Calculations on a (110) slab of CoNi4 intermetallic (space group I4/m) (7.8 Å thick film) with TM yield a density of states N(E) averaged over approximately E_F ± 0.2 eV of 1.245 states/eV per atom, a spin polarisation near the Fermi level of -71.90 % and a maximum atom-resolved spin moment of 1.825 Bohr magnetons. With MS-B86bl, we obtain for Ni substituting for Mg in Mg2GeO4 (space group I41/amd) (1 in 8) an E_onset (α = 10 μm⁻¹) of 4.164 eV, a power reflection coefficient at 589 nm of 9.582 %, a refractive index n (λ = 589 nm) of 1.897, a k (589 nm) of 0.000, a refractive index n (λ = 193 nm) of 1.901 and a k (193 nm) of 0.407. Calculations on neutral Sb on the Bi site in iridium bismuth antimonide IrBiSb (space group P-1) (supercell of 36 atoms) with ωB97X yield a calculated largest gap near E_F of 4.614 eV and a calculated energy gap between occupied and unoccupied states of 4.614 eV. Calculations on Mg substituting for Al (site 2 of 3) in InAl6N7 (space group Imm2) (16.7% Mg) with LDA (remark: doubtful: the moment doesn't fit the electron count, so bands are partly filled on this k-mesh) yield a total magnetic moment per cell of 0.829 Bohr magnetons and a maximum atom-resolved spin moment of 0.443 Bohr magnetons. With r2SCAN, we obtain for the neutral Pd vacancy in scandium palladium germanide Sc5Pd4Ge6 (space group C2/m) (30-site supercell, all Δμ = 0 relative to the elemental phases) a formation energy of 2.0 eV. With r2SCAN+D3(BJ), we obtain for a (110) slab of Nb3Ag2 intermetallic (space group I4/mmm) (4.7 Å thick film) a WF of 4.3 eV. With r2SCAN, we obtain for the nickel palladium silicide NiPd2Si4 (space group C2/m) a mean bond length at the Pd site for 8-fold coordination of 2.561 Å and a mean bond length at the Ni site for 8-fold coordination of 2.377 Å. Calculations on a (11-20) slab of mercury zinc sulfide HgZn3S4 (space group P3m1) (9.6 Å thick film) with r2SCAN+rVV10 yield a calculated band-gap energy of 2.0 eV. With PBEsol, we obtain for AgCu7 intermetallic (space group P2/m) a density of states N(E) averaged over approximately E_F ± 0.4 eV of 0.296 states/eV per atom. With N12, we obtain for a (100) slab of barium magnesium fluoride Ba2MgF6 (roughly 8 angstroms thick, using the ordered phase's crystallographic axes, outermost fluorine atoms replaced by bromine) a calculated E_g (direct) of 4.313 eV. Calculations on a (110) slab of YPdNiIn intermetallic (space group F-43m) (9.3 Å thick film) with PBEsol+DMFT yield a highest long-lived on-site d-electron moment in the paramagnetic (PM) phase of 0.091 Bohr magnetons, an instantaneous d-shell moment (maximum over sites) of 0.982 Bohr magnetons and a quasiparticle mass renormalization of 1.165. With PBEsol, we obtain for a S substitutional on O in Ti2OF5 (space group Imm2) (1 of 4 replaced) a lattice parameter a of 5.492 Å, a unit-cell parameter b of 7.839 Å, a lattice parameter c of 5.492 Å, an average distance from the impurity site to the 2 nearest atoms of 2.158 Å and a volume change per atom of 3.383 %.